First-principles data

formula & case & method & remark & result \\
\hline
a free-standing (101) film of 8 cation layers cut from polar orthorhombic (Pca21) HfO2 & polar axis c, with 1 × (F⁻ added on the positive face and H⁺ added on the negative face) per 36 Å² cell & r2SCAN+rVV10 & not checked against measurements & mean cation Bader charge in cation layer 7 (counted from the polarization's positive face) 2.66 e; mean cation Bader charge in cation layer 8 (counted from the polarization's positive face) 2.60 e \\
substrate-free Hf$_{0.5}$Zr$_{0.5}$O$_2$ film with a thickness of 12 cation layers, cut parallel to the (101) plane of the polar Pca21 crystal & P$_s$ along c, interleaved Hf and Zr atomic layers, each surface carrying 3 H$_2$O and the positive one donating 1 H⁺ to the negative one, counts per 37 Å² cell & r2SCAN+rVV10 & not checked against measurements & mean cation Bader charge in cation layer 7 (counted from the polarization's positive face) 2.67 e; mean cation Bader charge in cation layer 8 (counted from the polarization's positive face) 2.67 e; mean cation Bader charge in cation layer 9 (counted from the polarization's positive face) 2.67 e; mean cation Bader charge in cation layer 10 (counted from the polarization's positive face) 2.67 e; mean cation Bader charge in cation layer 11 (counted from the polarization's positive face) 2.68 e; mean cation Bader charge in cation layer 12 (counted from the polarization's positive face) 2.66 e \\